Simulation summary

Cu (Fm-3m, #225), cleavage along a (111) plane doped with Sn at Cu sites, Γ_Sn = 18.09 nm⁻² (1 per primitive 2D cell), cell charge q = 0, cleaved between atomic planes spaced by 2.06 Å / PBEsol on rescaled r2SCAN geometries (remark: the same calculation in r2SCAN missed its lab check) / change in relaxed ideal work of fracture per Sn atom (energy at the new surface minus that in the bulk, negative if embrittling): -0.62 eV / relaxed (W_sep − W_sep,pure)/W_sep,pure: -54.8 %